compound, space group, case, functional, remark, result, experiment
PdGe2 (100) surface, Pa-3, -, r2SCAN+rVV10, -, surface energy 0.75 J/m², -
MgWN2, P31, H interstitial defect, r2SCAN, -, volume that one added H atom takes up 4.1 Å³; change of the cell's net moment with one H atom added 0.90 μB, -
NiIn3V4O16, C2/m, -, r2SCAN+U, the magnetic order is undecided, net magnetic moment 0.04 μB per atom, -
Li3Au, Fm-3m, elements: metals, r2SCAN, -, energy of the cheapest swap of two unlike atoms 0.72 eV, -
CsTi3O6, Immm, -, r2SCAN, -, density 4.19 g/cm³; energy above competing phases -11 meV/atom; cohesive energy 6.29 eV/atom; states at Fermi level 0.37 per eV per atom, -
Ni3Ga2Al, P-6m2, -, r2SCAN, -, volume 13.8 Å³ per atom, -
LuIn3O6 (111) surface, Ia-3, -, r2SCAN, -, surface energy 1.01 J/m², -
MgAl2O4 spinel, -, -, r2SCAN, -, shear modulus 107 GPa; Young's modulus 272 GPa, "shear modulus = 108.2 GPa (300 K), Young's modulus = 238 GPa (spinel, ceramic, 298 K)"
TaNb2Sn, P4/nmm, treated as non-magnetic, r2SCAN, -, volume 19.1 Å³ per atom, -
LiSr2AlSb2Se, P2/m, -, r2SCAN, -, volume 28.8 Å³ per atom, -
MgCd2Se3 (010) surface, Imm2, -, r2SCAN+rVV10, -, ionization potential 6.31 eV, -
Hf3GaN, Cmcm, -, r2SCAN, -, bulk modulus 170 GPa, -